Computed values

| compound | space group | theory | result |
|---|---|---|---|
| Mg2Co3MnS8 | R-3m | r2SCAN | elastic constant C11 161 GPa; elastic constant C12 63.7 GPa; elastic constant C13 58.6 GPa; elastic constant C33 155 GPa; elastic constant C44 22.7 GPa; elastic constant C14 13.0 GPa |
| rhombohedral In6O12Te | R-3, rhombohedral | r2SCAN | elastic constant C11 251 GPa; elastic constant C12 135 GPa; elastic constant C13 124 GPa; elastic constant C33 268 GPa; elastic constant C44 80.5 GPa; elastic constant C14 -17.8 GPa |
| tetragonal MoRhTa4 | P4/mmm, tetragonal | r2SCAN | bulk modulus K 235 GPa |
| orthorhombic AgBa2O6Ru | Pmmn, orthorhombic | r2SCAN | magnitude of the Ru quadrupole coupling constant 93.0 MHz; highest nuclear quadrupole resonance frequency of ruthenium 27.8 MHz |